{"formula": "hydrogenated amorphous SiC with 42 atomic percent hydrogen (simulated as Si40C44H60)", "case": "reaction Si-H + CH3OH → Si-OCH3 + H2 of one molecule with one Si-H bond, at one 1.48 Å bond picked as typical, with the attacked Si bonded to 1 H, 1 C and 2 Si, and the leaving H to 1 Si", "xc": "r2SCAN on r2SCAN+rVV10 geometries", "remark": "barely checked against measurements; the glass is a bond-switching model; probably about 0.2 eV too low, to judge by coupled cluster on molecules", "ETS (vs. free gas + empty glass) [eV]": 3.01, "reaction barrier measured from the molecule's most stable state beside the bond [eV]": 2.50}
{"formula": "(101) surface of α-cristobalite SiO2 with a single-silanol density of 4.9 nm⁻²", "case": "etch step (*O)SiF(CH3)2 + HF(g) + NH3(g) → *OH + NH3(g) + SiF2(CH3)2(g) (HF breaking the last Si-O back bond, with NH3 as the proton's relay), 1.63 nm² cell", "xc": "rev-vdW-DF2//r2SCAN+rVV10", "remark": "r2SCAN+rVV10 missed its lab check on barriers; a barrierless path may exist; a higher saddle may lie on the way", "ΔE‡ measured from the separated reactants [eV]": -0.77, "backward activation energy Ea,b (adsorbed products as reference) [eV]": 0.36}
{"formula": "amorphous CaMgSi2O6", "case": "reaction Ca-O + H2 → Ca-H + H-O of one molecule with one Ca-O bond, at one 2.45 Å bond picked for a low product, with the attacked Ca bonded to 5 O, and the leaving O to 1 Si, 1 Mg and 1 Ca at angles of 98° and 137° to the bond", "xc": "rev-vdW-DF2 on r2SCAN+rVV10 geometries", "remark": "barely checked against measurements; a learned potential made the glass; other bonds change too; probably about 0.2 eV too low, to judge by coupled cluster on molecules; the search is unsure in glasses with a metal", "ETS (vs. free gas + empty glass) [eV]": 1.34}
{"formula": "Ge(111) with one H bonded to every outermost Ge atom", "case": "etch step (*Ge)GeBr3 + Br(g) → *Ge• + GeBr4(g) (Br• breaking the last Ge-Ge back bond; once the site has reacted with 2 HBr), 1.25 nm² cell", "xc": "rev-vdW-DF2//r2SCAN+rVV10", "remark": "r2SCAN+rVV10 missed its lab check on barriers; a barrierless path may exist; its electronic state is in doubt; semilocal DFT tends to lower or remove radicals' barriers; without the halogen atom's spin-orbit coupling", "energy of the TS referenced to the separated reactants [eV]": -0.14}
{"formula": "amorphous Al2SiO5", "case": "reaction Al-O + NH3 → Al-NH2 + H-O of one molecule with one Al-O bond, at one 1.8 Å bond picked as typical, with the attacked Al bonded to 4 O, and the leaving O to 3 Al at angles of 123° and 127° to the bond", "xc": "r2SCAN on r2SCAN+rVV10 geometries", "remark": "barely checked against measurements; a learned potential made the glass; other bonds change too; probably about 0.2 eV too low, to judge by coupled cluster on molecules; the search is unsure in glasses with a metal; the attacked bond doesn't fully break", "ETS (vs. free gas + empty glass) [eV]": 3.17}
{"formula": "Si(100)-(2×1), with one Cl on each dimer atom", "case": "etch step (*O)2(*SiCl)SiCl + Cl(g) → (*O)(*SiCl)SiCl2 + *O• (Cl• breaking the Si-O back bond, from the Si side; O inserted in two of its back bonds), 1.18 nm² cell", "xc": "rev-vdW-DF2//r2SCAN+rVV10", "remark": "r2SCAN+rVV10 missed its lab check on barriers; a lower path may exist; any barrier to the etchant's arrival is left out; its electronic state is in doubt; other bonds change too; semilocal DFT tends to lower or remove radicals' barriers; the saddle covers only a later part of the step; without the halogen atom's spin-orbit coupling", "energy of the TS referenced to the separated reactants [eV]": -0.98}